PBEsol ΔSCF on r²SCAN+rVV10 geometries gives a W atom (in Cl3W; bonded to 3 Cl, and to 4 Cu of the surface) of the adsorbed product of the step WCl4* → WCl3* + Cl* (earlier: WCl5 dissociates at its bond to Cl) on uncovered (111) face of copper (at a coverage of 1.14/nm²) (remark: not checked against measurements; the product may have lower forms; about the mean of a spin-split line; less sure for a transition metal in a compound) a core-level W 4f7/2 binding-energy shift (relative to W bonded to 6 F in gaseous WF6, after adding the adsorbate-free surface's work function) of -8.14 eV.

r²SCAN ΔSCF on r²SCAN+rVV10 geometries predicts that a W atom (in Cl4W; bonded to 4 Cl, and to N and Ti of the surface) of reacted WCl6 (split into Cl4W (on N and Ti) and 2 × Cl (on Ti)) on bare TiN(100) (coverage 0.86 per nm²) (remark: not checked against measurements; other products may be lower; less sure for a transition metal in a compound) has a core-level W 4f7/2 binding-energy shift (relative to W bonded to 6 Cl in gaseous WCl6, after adding the adsorbate-free surface's work function) of -8.61 eV, an initial-state part of the W 4f7/2 shift (relative to W bonded to 6 Cl in gaseous WCl6, after adding the adsorbate-free surface's work function) of -5.57 eV and a final-state (screening) part of the W 4f7/2 shift (relative to W bonded to 6 Cl in gaseous WCl6, after adding the adsorbate-free surface's work function) of -3.04 eV.

r²SCAN ΔSCF on r²SCAN+rVV10 geometries predicts that a W atom (in a molecule with no bond to the surface; bonded to 4 N) of intact adsorbed W(NtBu)2(NMe2)2 on hydroxylated α-Al2O3(0001) surface with 15.3 bridging OH groups per nm² (at a coverage of 0.73/nm²) (remark: not checked against measurements; less sure for a transition metal in a compound) has a core-level W 4f7/2 binding-energy shift (relative to W bonded to 4 N in gaseous W(NtBu)2(NMe2)2) of -0.59 eV, an initial-state part of the W 4f7/2 shift (relative to W bonded to 4 N in gaseous W(NtBu)2(NMe2)2) of 0.03 eV and a final-state (screening) part of the W 4f7/2 shift (relative to W bonded to 4 N in gaseous W(NtBu)2(NMe2)2) of -0.62 eV.